Computed values

KPtBi2 (R3m) | r2SCAN | D_calc 8.61 g/cm³ | energy above the convex hull of competing phases -4 meV atom⁻¹ | cohesive energy Ec 3.17 eV/atom | total density of states (TDOS) at EF 0.38 per eV per atom
spinel CdCr2Se4 (Fd-3m) | r2SCAN | D_calc 5.60 g/cm³ | energy above the convex hull of competing phases -25 meV atom⁻¹ | cohesive energy Ec 3.43 eV/atom [experiment: density 5.702 g/cm³ (spinel, X-ray density)]
LaNiN (P42/mmc) | r2SCAN | D_calc 7.12 g/cm³ | energy above the convex hull of competing phases 89 meV atom⁻¹ | cohesive energy Ec 5.41 eV/atom | total density of states (TDOS) at EF 0.33 per eV per atom
Ag2CdGeTe2Se2 (C2) | r2SCAN+rVV10 | D_calc 5.92 g/cm³ | energy above the convex hull of competing phases 34 meV atom⁻¹ | cohesive energy Ec 3.01 eV/atom
Ba2PCl (R-3m) | r2SCAN | D_calc 3.98 g/cm³ | energy above the convex hull of competing phases -53 meV atom⁻¹ | cohesive energy Ec 4.16 eV/atom [experiment: density 4.01 g/cm³ (anti-α-NaFeO2 type)]
La3Sb2S (P-3m1) | r2SCAN | D_calc 6.01 g/cm³ | energy above the convex hull of competing phases 32 meV atom⁻¹ | cohesive energy Ec 5.11 eV/atom | total density of states (TDOS) at EF 0.36 per eV per atom
Ti3AlN (Pm-3m) | r2SCAN | D_calc 4.41 g/cm³ | energy above the convex hull of competing phases 55 meV atom⁻¹ | cohesive energy Ec 5.52 eV/atom | total density of states (TDOS) at EF 0.78 per eV per atom
Tc2Co3Al (Cmmm), ISPIN = 1 | r2SCAN | D_calc 9.22 g/cm³ | cohesive energy Ec 5.02 eV/atom | total density of states (TDOS) at EF 0.893 per eV per atom
TaMo (Pm-3m) | r2SCAN | D_calc 13.83 g/cm³ | energy above the convex hull of competing phases -8 meV atom⁻¹ | cohesive energy Ec 6.99 eV/atom | total density of states (TDOS) at EF 0.57 per eV per atom
Ba3InAs3 (Pnma) | r2SCAN+rVV10 | D_calc 5.36 g/cm³ | energy above the convex hull of competing phases -36 meV atom⁻¹ | cohesive energy Ec 3.88 eV/atom
TiNb2C3 (C2/c) | r2SCAN | D_calc 6.85 g/cm³ | energy above the convex hull of competing phases -5 meV atom⁻¹ | cohesive energy Ec 7.52 eV/atom | total density of states (TDOS) at EF 0.30 per eV per atom
TiCr2Ni9 (P4/mmm) | PBEsol | D_calc 8.64 g/cm³ | energy above the convex hull of competing phases 38 meV atom⁻¹ | total density of states (TDOS) at EF 0.75 per eV per atom
NiPdSi (P4/nmm) | r2SCAN | D_calc 8.51 g/cm³ | cohesive energy Ec 5.12 eV/atom | total density of states (TDOS) at EF 0.134 per eV per atom
ScTi2N3 (P-3m1) | r2SCAN | D_calc 5.05 g/cm³ | energy above the convex hull of competing phases 0 meV atom⁻¹ | cohesive energy Ec 6.65 eV/atom | total density of states (TDOS) at EF 0.32 per eV per atom
SrH2 (Fm-3m) | r2SCAN | D_calc 2.96 g/cm³ | energy above the convex hull of competing phases 28 meV atom⁻¹ | cohesive energy Ec 2.79 eV/atom [experiment: SrH2 (Pnma): cohesive energy 2.69 eV per atom; SrH2 (orthorhombic, Pnma): density 3.26 g/cm³]
Tc2FeB2 (P4/mbm) | r2SCAN | D_calc 8.97 g/cm³ | energy above the convex hull of competing phases 11 meV atom⁻¹ | cohesive energy Ec 6.24 eV/atom | total density of states (TDOS) at EF 0.57 per eV per atom